| Formula | Case | Theory | Remark | Energy change on moving the solute from its most stable site in bulk Mo to this site (negative if bound) [eV] |
|---|---|---|---|---|
| interstitial N at the asymmetric 52.2° grain boundary (3 -4 0)/(2 -11 10) (Σ75) in bcc Mo | site ranked 104 of 147 from the most stable by a learned potential, 0.67 solute atoms per nm² | PBEsol | not checked against measurements | -0.65 |